Simulation summary

At the ωB97M-V//r2SCAN+rVV10 level, an inhibitor layer of FC6H4NH2 (bound by FC6H4NH2 → C6H5NF* + H*, opening a bond of the surface) on methylated amorphous SiO2 with 2.8 Si-CH3/nm² and 1.4 OH/nm² (model of SiOCH) (1.45 nm² supercell) (remark: r2SCAN+rVV10 missed its lab check on layers' densities and losses; one patch of a glass that a learned potential made; the slab may have a lower form; this layer may not form) shows a coverage-dependent reaction energy per added molecule (0 to 0.7 molecules per nm²) of -0.95 eV, a coverage-dependent reaction energy per added molecule (0.7 to 1.4 molecules per nm²) of -0.80 eV, a coverage-dependent reaction energy per added molecule (1.4 to 2.1 molecules per nm²) of -0.25 eV, a coverage-dependent reaction energy per added molecule (2.1 to 2.8 molecules per nm²) of -0.46 eV, a coverage-dependent reaction energy per added molecule (2.8 to 3.4 molecules per nm²) of -0.37 eV and a coverage-dependent reaction energy per added molecule (3.4 to 4.1 molecules per nm²) of -0.10 eV.

According to ωB97M-V/C-PCM//B3LYP-D4, Si-Si bond cleavage in Si(SiH3)2(OH)-SiH3 (a cluster model of silicon) by HF2⁻ in aqueous solution (no further explicit waters, etchant at 1 mol/L, associative path) (remark: this method missed its lab check; the change with temperature is unreliable; with so few waters the separated reactants lie too high, so the etchant seems too reactive) has a per-bond log10 TST rate (rate in s⁻¹) for 1 M etchant at T = 80 °C of 3.4.

At the RPBE//rev-vdW-DF2 level, the reaction NiCp2* → Ni(cyclo[CCHCHCHCH])(Cp)* + H* on Ni-terminated δ-Ni2Si(100) (axes b < a < c) (remark: this method puts whole depositions too far uphill) shows a reaction energy relative to isolated adsorbed species, without coadsorbate interactions of -1.34 eV.

At the DFT (r2SCAN) level, a Zn atom (bonded to 4 O; 2.14 Å from the defect) at an O vacancy holding one H (charge +1; as H on metal; the missing O was bonded to 1 Ga and 2 Zn; nearest metals Ga at 1.6 Å, Zn at 2.0 Å, Zn at 2.1 Å, Zn at 3.4 Å and Ga at 3.6 Å) in amorphous InGaZnO4 of low density (5.24 g/cm³) (remark: not checked against measurements; a learned potential made the glass; without the cell's charged background, about 0.2 eV higher per unit of positive charge; with the core hole its sign may differ) shows an initial-state Zn 1s core-level shift (CLS) from the mean Zn binding energy in the defect-free film of 0.05 eV and a change in the atom's initial-state Zn 1s binding energy on introducing the defect of 0.13 eV.

At the HSE06 on r2SCAN+rVV10 geometries level, free-standing TiO2 in the rutile structure (P42/mnm, (100) slab, thickness = 8 cation layers) (no adsorbates) (remark: not checked against measurements) shows a surface energy σ (mean of both faces) of 0.77 J/m2 and a magnitude of the vacuum-level offset between the two faces of 0.01 eV.

According to ωB97M-V//r2SCAN+rVV10, the etch reaction ZnCl2(s) + CH3OH(g) → ZnCl(OCH3)(g) + HCl(g) of ZnCl2 bulk in Pna21 (remark: only r2SCAN+rVV10 has a lab check's verdict) has an overall reaction energy per atom removed of 2.64 eV.

At the DFT (r2SCAN) level, an In atom (bonded to 5 O and 1 H; to 5 O without the defect; 2.35 Å from the defect) at an O vacancy holding two H (charge +2; as one H on metal and a hydroxyl; the missing O was bonded to 4 In; nearest metals In at 1.9 Å, In at 2.2 Å, In at 2.3 Å, In at 2.3 Å and Zn at 3.5 Å) in amorphous indium zinc oxide with an atomic In:Zn ratio of 1:1 (remark: such values missed their lab check, which had only other elements; a learned potential made the glass) shows a C_Q(¹¹⁵In) of 162 MHz and an EFG asymmetry parameter η of 0.57.

According to ωB97M-V//ωB97X-D3(BJ), the gas-phase dissociative electron attachment e⁻ + AgCl(N2) → AgCl⁻ + N2 (remark: not checked against measurements) has a reaction threshold energy from thermochemistry at 0 K of -0.97 eV.

At the hybrid DFT (HSE06) level, orthorhombic Sn2LaLi in Cmcm (geometry optimized at the r²SCAN level, axis convention c < a < b) shows a G/A (ballistic) across (111) of 0.255 ×10¹⁵ S/m².

According to DFT-LDA, polar orthorhombic (Pca21) HfO2 with Ce on 6.25% of the cation sites, with the dopants filling adjacent cation planes in turn, normal to the polar phase's c axis (stress-free, Hf30Ce2O64 cell, uniform polarization reversal with the polar and spacer layers swapping roles) (remark: not checked against measurements) has a total energy change on polarization reversal with the dopant configuration frozen of -1.0 meV per formula unit and a switched charge density along c divided by two (Ps) of 54.0 μC cm⁻².

At the r2SCAN-D4/SMD//B3LYP-D4 level, the HF-promoted aqueous-phase hydrolysis of the Si-O linkage in the Si(OSiH3)F2-OSiH3 cluster representing SiO2 (1 M etchant, 3 more waters treated explicitly, associative channel) (remark: this method missed its lab check; the change with temperature is unreliable) shows a per-bond log10 TST rate (rate in s⁻¹) for 1 M etchant at T = 80 °C of 3.4.

According to LC-ωPBE-D3(BJ)/SMD//B3LYP-D4, the aqueous cleavage of the Si-O bond of Si(CH3)-O at a corner of the cage Si4O6, whose other corners bear H (a cluster model of a low-k organosilicate) by acid hydrolysis with H3O⁺ (direct mechanism with no adduct intermediate, 3 additional explicit waters, etchant concentration 1 mol/L) (remark: this method missed its lab check; the change with temperature is unreliable; probably too high, as the hydronium must stay beside the bond) has a per-bond log10 TST rate (rate in s⁻¹) for 1 M etchant at T = 80 °C of 0.1 and a per-bond log10 TST rate (rate in s⁻¹) for 1 M etchant at T = 160 °C of 0.8.